{"compound": "diamond cubic Si", "space_group": "Fd-3m", "system": "S on Si's site next to interstitial Cl, charge 0, Cs symmetry, atom: the defect's S, with 2 Si as neighbours", "method": "r²SCAN", "angle between two S–Si bonds at the central sulfur atom [degrees]": 133}